DFT results

With r²SCAN, we obtain for a self-trapped electron in brannerite-type ZnV2O6 in C2/m a trapping energy of 0.42 eV, a level below conduction band of 1.19 eV, a distortion energy of 0.77 eV and a hopping barrier of 0.13 eV.